Calculated properties

DFT (r2SCAN) gives an O atom (neighbours Ga at 1.81 Å (which has 4 O), Zn at 1.90 Å (4 O), In at 2.08 Å (4 O); 2.91 Å from the defect) at interstitial H (charge -1; as H on metal; nearest metals In at 1.8 Å, Ga at 2.7 Å, Zn at 2.9 Å, Ga at 2.9 Å and In at 2.9 Å) in amorphous InGaZnO4 (cooled at 3 K/ps) (remark: not checked against measurements; a learned potential made the glass; usually not the lowest form at this charge; includes a lasting rearrangement of the glass; without the cell's charged background, about 0.2 eV higher per unit of positive charge; with the core hole its sign may differ) an initial-state O 1s core-level binding energy shift relative to the O average in the defect-free film of -0.07 eV and an initial-state contribution to the O 1s binding energy shift, referenced to the same atom with no defect present of 0.29 eV. rev-vdW-DF2 predicts that the reaction Ni(Me-amd)2* → Ni(Me-amd)* + Me-amd* on Ni/Si-terminated NiSi(111) (Me-amd: N,N'-dimethylacetamidinate) has a breaking Ni-N bond distance at the TS of 2.19 angstrom, an imaginary frequency of the transition state (magnitude, rigid slab) of 52 cm⁻¹, a net Bader charge on the adsorbate in the activated complex of -1.50 e and a change in forward activation energy on including zero-point energy of -0.03 eV. HSE06//r²SCAN+rVV10 predicts that the removal of one surface atom as SiF4(g) on β-Si₃N₄(0001) (initially 6.0 F/nm² + 6.0 NH/nm²) after 1.3 (N → 3 F) exchanges per nm² (A = 1.50 nm² per surface cell) (remark: not checked against measurements; a rebuilt layer, which a real surface needn't reach; an upper bound) has an energy cost of removal at the easiest site found, with any ligands abstracted from the surface of 3.32 eV. PBEsol on HSE06 geometries gives the vacancy-hydrogen pair (V(Si)–Hᵢ) in alpha-quartz silicon(IV) oxide (space group P3₂21) (charge 0, spin 1/2, about C1 symmetry, nucleus: O with 1 O at 1.33 Å, part of the defect and with the most spin) an isotropic part of the ¹⁷O hyperfine tensor of -17.7 MHz, a ¹⁷O dipolar hyperfine coupling T (A∥ = a_iso + 2T) of -110 MHz, an eQV_zz/h at the ¹⁷O nucleus of 19.1 MHz and a N↑ − N↓ in the atom's Voronoi cell of 0.670 electrons. HSE06+rVV10 on r²SCAN+rVV10 geometries gives Au/1H-MoS₂ free-standing monolayer with two adjacent top-face S monovacancies (one Au atom) (binding site reached from above, in-plane periodic sheet, 79 atoms per cell excluding the adatom) a top filled electronic level, measured from the vacuum level on the side where the atom sits of -5.52 eV and a lowest unoccupied eigenvalue aligned to the electrostatic vacuum potential on the atom's side of -4.66 eV. RPBE//rev-vdW-DF2 predicts that the reaction Mo(CH2CHCH2)(CH2CHCH)* → Mo(CH2CHCH2)* + CH2CHCH* on Mo(110) (remark: this method puts whole depositions too far uphill) has a reaction energy E_rxn, non-interacting separate adsorbates of 0.09 eV. ωB97M(2)//PBE0-D3(BJ) gives the gas-phase reaction GeH4 + HF → GeH3F + H2 (remark: not checked against measurements; a structure keeps a stray imaginary mode; the barrier from the reactants' complex may be much higher) a Δ‡H (one step, 298 K, from separated reactants) of 166.7 kJ/mol. r²SCAN+rVV10 on rescaled rev-vdW-DF2 geometries gives F substituting for one Si atom at a depth of 4.4 Å in Si-terminated C54 TiSi₂(111) (lattice parameters a < b < c) (remark: the same calculation in rev-vdW-DF2 missed its lab check on pure metals; the clean surface is partly reconstructed) an E_sub (F from HF(g) − ½H₂(g), Si to Si(s)) of 1.84 eV.